Crystal; Symmetry; Method; Result
ScInF6; Fm-3m, cubic; r2SCAN; "density 3.34 g/cm³; energy above competing phases 5 meV/atom; cohesive energy 4.99 eV/atom"
K2Li2Be3F10; Fdd2, orthorhombic; r²SCAN+rVV10; energy of formation -3.4 eV per atom